{"compound": "the first transition state in the aqueous cleavage of the Ti-O bond of TiF3-OSi(OH)3 (a cluster model of a silicate of Ti) by F⁻", "system": "3 further explicit waters, etchant at 1 mol/L, a path on which the metal first binds the new group; at this point: Ti-F forms and 2 H transfers", "method": "B3LYP-D4/C-PCM", "interatomic distance r(Ti-O) for the bond to the departing group [angstrom]": 1.980, "imag. freq. (abs. value) [cm^-1]": 143, "d(Ti–F) of the forming bond [angstrom]": 2.230, "angle between the forming bond and the leaving-group bond [deg]": 86}